MgGaAl (210) surface [Pnma, #62], slab: large | RPBE | chlorine adsorption energy calculated with the RPBE functional -1.17 eV | DFT-RPBE OH adsorption energy -0.99 eV | RPBE adsorption energy of Cl relative to that of OH -0.18 eV
PdRhO4 [P2/m], (10-1) surface | RPBE | chlorine adsorption energy calculated with the RPBE functional 0.62 eV
Cu28Be3Ge5 (0001) surface [P31m, #157] | RPBE (remark: relaxed again to a volume 13% larger than its try's) | chlorine adsorption energy calculated with the RPBE functional -1.21 eV | DFT-RPBE OH adsorption energy -1.55 eV | RPBE adsorption energy of Cl relative to that of OH 0.34 eV
WAl4Si2 (100) surface [Cmcm, #63], slab: large | RPBE | chlorine adsorption energy calculated with the RPBE functional -1.36 eV | DFT-RPBE OH adsorption energy -1.25 eV | RPBE adsorption energy of Cl relative to that of OH -0.11 eV